{"compound": "4H-SiC(0001), with one H on each top Si atom, after adsorbing 4.1 HF per nm²", "system": "removal of one surface atom as CF4(g), 0.98 nm² cell", "method": "rev-vdW-DF2//r2SCAN+rVV10", "remark": "not checked against measurements; a rebuilt layer, which a real surface needn't reach; an upper bound; on the hexagonally stacked one of this polytype's two terraces", "removal energy at the easiest site found, with any ligands taken from the surface [eV]": 10.20}
{"compound": "non-crystalline In–Ga–Zn oxide with [In]:[Ga]:[Zn] = 5:1:3", "system": "O atom (neighbours Ga at 1.80 Å (which has 4 O), In at 2.13 Å (5 O), In at 2.15 Å (5 O); 3.21 Å from the defect) at an O vacancy (charge +1; the missing O was bonded to 3 In and 1 Zn; nearest metals Zn at 1.8 Å, In at 2.1 Å, In at 2.2 Å, In at 2.8 Å and Zn at 3.0 Å)", "method": "DFT (r2SCAN)", "remark": "not checked against measurements; a learned potential made the glass; it may ionize in a larger cell; this form is never the stable one in HSE06", "¹⁷O isotropic hfcc [MHz]": -62.1, "oxygen-17 principal hyperfine parameter A of smallest magnitude [MHz]": -56.7, "intermediate-magnitude principal value of the ¹⁷O hyperfine tensor [MHz]": -56.8, "principal ¹⁷O HFCC (largest in magnitude) [MHz]": -72.9}
{"compound": "Si₂Cl₆ adsorbate on a clean bixbyite In₂O₃(111) slab", "system": "coverage 0.56 per nm², intact", "method": "HSE06-D3//r2SCAN+rVV10", "remark": "not checked against measurements; at best metastable, as a reacted form is lower in r2SCAN+rVV10", "adsorption energy E_ads (negative = exothermic) [eV]": -1.19}
{"compound": "vacancy-compensated Mg-doped Pca2₁ ZrO₂, Mg on 3.12% of cation sites and vacancies on 1.56% of O sites", "system": "(001) film at +3% biaxial strain, one quasi-random Zr31MgO63 cell", "method": "r2SCAN+rVV10", "remark": "not checked against measurements", "mean static dielectric constant at fixed strain": 28.8, "ε⊥ (static, normal to the film plane, fixed strain)": 30.6, "mean electronic dielectric constant": 4.95, "low-frequency dielectric constant along [100], the long axis, at constant strain": 22.0, "εb at fixed strain (static)": 33.7, "clamped static relative permittivity along the polar axis c": 30.6}
{"compound": "Ga in fcc Au: grain-boundary diffusion, Σ9 (221)[11̄0] symmetric tilt", "method": "DFT (r2SCAN)", "remark": "this method missed its lab check", "sum of migration energy along [11̄0] and any defect formation energy [eV]": 0.51, "sum of migration energy along [114̄] and any defect formation energy [eV]": 0.76, "activation energy difference relative to bulk diffusion, along the easiest direction [eV]": -0.12, "difference between grain-boundary and bulk activation energies plus segregation energy (lowest-barrier direction) [eV]": -0.46}
{"compound": "gaseous NbBr3", "system": "name: niobium tribromide", "method": "ωB97X-D3(BJ)", "vibrational zero-point energy [eV]": 0.064}
{"compound": "silicon (Si)", "space_group": "Fd3̄m", "system": "interstitial Pt at the extrinsic stacking fault on (111), charge 0, relative to its lowest site in the bulk", "method": "r2SCAN (VASP)", "remark": "not checked against measurements", "site energy ΔE for 6-fold Si coordination, 0.0 Å from the central plane of the planar defect [eV]": -0.020, "site energy ΔE for 6-fold Si coordination, 1.7 Å from the central plane of the planar defect [eV]": -0.213, "site energy ΔE for 6-fold Si coordination, 3.1 Å from the central plane of the planar defect [eV]": -0.193, "site energy ΔE for 6-fold Si coordination, 12.6 Å from the central plane of the planar defect [eV]": 0.001}
{"compound": "clean monoclinic WO₃(001) substrate after MoCl₅ adsorption", "system": "coverage 0.92 per nm², intact", "method": "r2SCAN+rVV10", "remark": "not checked against measurements", "adsorption energy E_ads (negative = exothermic) [eV]": -1.42}
{"compound": "gas-phase LuCl₂ fragmenting into LuCl and atomic chlorine", "method": "B2GP-PLYP-D3(BJ)//ωB97X-D3(BJ)", "remark": "not checked against measurements", "D_0 [eV]": 4.37}
{"compound": "gas-phase dissociative electron attachment e⁻ + BMe(NMe3) → B(NMe3) + CH3⁻", "method": "r2SCAN-D4//ωB97X-D3(BJ)", "remark": "not checked against measurements", "0 K thermochemical limit for the reaction [eV]": 3.41}
{"compound": "4H-SiC (P63mc) with N on 6.25% of the C sites (3.0×10²¹ cm⁻³)", "system": "periodic array of neutral dopants, site beside 4 Si (quasi-cubic), at the undoped r2SCAN lattice, site symmetry 3m, no spin-orbit coupling", "method": "LAK on r2SCAN geometries", "remark": "not checked against measurements; another form is close in energy, and other methods may prefer it", "doping-induced valence band edge shift (aligned at the host cores) [eV]": -0.084, "fraction of spectral weight preserved at the valence band edge [%]": 93, "atom-projected weight of N at the valence band edge EV [%]": 1.0}
{"compound": "polar orthorhombic (Pca2_1) ZrO₂, Y on 6.25% of cation sites, Ge on 3.12% of cation sites, compensating O vacancies on 1.56% of O sites", "system": "stress-free, one quasi-random Zr29Y2GeO63 cell", "method": "HSE06 on r2SCAN+rVV10 geometries", "remark": "not checked against measurements", "theoretical band-gap energy (counting any defect levels) [eV]": 5.2}
{"compound": "TiN(111), with a full layer of O in the places of the next N, and H on one O in three", "system": "surface O atom (bonded to 3 Ti; level with the adsorbate-free surface's top heavy atom) beside reacted N2O (split into N2 (with no bond to the surface) and O (on Ti)), coverage 1.08 per nm²", "method": "r2SCAN on r2SCAN+rVV10 geometries", "remark": "an idealized termination; other products may be lower", "O Bader charge (ground state) [e]": -1.24, "Bader charge on core-ionised O, counting the hole's positive charge [e]": -0.79}
{"compound": "bare Pt(111)", "system": "one impact of a neutral 4 eV Xe atom, incident at 45° from the normal, on a line that passes 1.37 Å from Pt at the top and 0.74 Å from Pt at the top, slab at 0 K", "method": "r2SCAN molecular dynamics", "remark": "one trajectory, not a mean", "final kinetic energy of the remaining atoms after 448 fs [eV]": 0.54, "potential-energy increase ΔEp in the final frame, at 448 fs [eV]": 0.66, "E_diss (damping into the surrounding solid, end of the 448 fs run) [eV]": 0.31}
{"compound": "InGaZnO4", "space_group": "P2/m", "system": "Al on Zn's site next to a vacancy of In, with its cations ordered, in its lowest form at each charge", "method": "hybrid DFT (HSE06)", "remark": "not checked against measurements", "(-1/-2) level relative to the valence band maximum [eV]": 1.29, "rate of change with pressure of ET − EV for the (-1/-2) level [meV/GPa]": -6, "d[EC − ε(-1/-2)]/dP [meV/GPa]": 29}
{"compound": "the reaction C2H5* → CH3CH* + H* on Al/Co-terminated CoAl(110)", "method": "RPBE//rev-vdW-DF2", "remark": "not checked against measurements", "surface reaction energy ΔE, each adsorbate in its own cell [eV]": -0.37}
{"compound": "substitutional F at the O site in amorphous Ga₂O₃", "system": "at an O site originally bonded to Ga at 1.82 Å, Ga at 1.87 Å, Ga at 2.16 Å, Fermi level at the conduction band minimum, against ½F2 and ½O2", "method": "DFT (r2SCAN)", "remark": "a learned potential made the glass; not checked against measurements; one site in one model", "formation energy in charge state +1 [eV]": -0.21, "formation energy in charge state -1 [eV]": 0.24}
{"compound": "otherwise H-covered AlN(0001)", "system": "reaction NH2* + H* → NH3(g) (recombinative desorption) at two neighbouring top atoms (Al-NH2 and Al-H), H on three top atoms in four, 1.00 nm² cell", "method": "transition-state theory on RPBE//r2SCAN+rVV10", "remark": "r2SCAN+rVV10 missed its lab check on barriers; the path was followed in a higher electronic state; the products lie above the transition state; the surface rearranged as it relaxed", "log_10 of the elementary rate constant k in s⁻¹ for passage over the barrier at T = 1100 °C": 5.5, "log_10 of the elementary rate constant k in s⁻¹ for passage over the barrier at T = 1350 °C": 6.8, "log_10 of the elementary rate constant k in s⁻¹ for passage over the barrier at T = 1600 °C": 7.8}
{"compound": "alpha-alumina", "space_group": "R3̄c", "system": "carbon interstitial (Cᵢ)", "method": "G0W0@r2SCAN + r2SCAN relaxation energies", "remark": "a lower state may be missing; the host's gap may be too narrow; not converged with the cell's size; not checked against measurements", "(+2/0) level relative to the valence band maximum [eV]": 5.39, "(0/-1) level relative to the valence band maximum [eV]": 5.63, "(-1/-2) level relative to the valence band maximum [eV]": 6.24}
{"compound": "amorphous HfO₂ layer between (001)-oriented TiN electrodes with an additional 5.2 oxygen atoms per square nanometre", "system": "O atom (bonded to 1 Mg at 1.91 Å and 2 Hf at 2.00 to 2.04 Å; bonded to the added Mg; 4.2 Å into the amorphous HfO2 from the electrode's outer plane) at Mg on Hf's site (3.1 Å into the amorphous HfO2 from the electrode's outer plane) in a stack", "method": "LAK ΔSCF on r2SCAN geometries", "remark": "atoms' shifts narrowly missed their lab check; one small model of the interface; the stack has a lower, rebuilt form", "O 1s BE shift vs. the same atom without the defect [eV]": -0.45}
{"compound": "densified vitreous SiO₂", "system": "one NH3 molecule, at one cell's bottleneck, in a ring of 11 Si and 11 O atoms, centred 2.13 Å from the nearest atom of the undisturbed glass, closest contact H to O 1.93 Å", "method": "r2SCAN on r2SCAN+rVV10 geometries", "remark": "not checked against measurements; the glass is a bond-switching model; a lower path may be missing", "permeation barrier (highest point on the lowest-barrier path through the glass, relative to the free gas) [eV]": 0.95, "diffusion barrier (highest point on the lowest-barrier path through the glass, relative to the lowest-energy site) [eV]": 1.29}
{"compound": "Σ19 (331)[1-10] symmetric tilt grain boundary in fcc Al", "method": "r2SCAN + Landauer transport", "remark": "this method missed its lab check", "resistance–area product (RA) [fΩ m²]": 0.375, "electron reflection coefficient R (mean) [%]": 34.0, "G/A (Landauer) [×10¹⁵ S/m²]": 0.9086}
{"compound": "the gas-phase dissociation GeH3(SMe)⁺ → GeH3 + SMe⁺", "method": "ωB97M-V//ωB97X-D3(BJ)", "remark": "not checked against measurements", "reaction energy for dissociation at 0 K [eV]": 3.60}
{"compound": "orthorhombic perovskite NdLuO₃", "method": "DFT (PBEsol)", "static εr (at 0 K)": 25}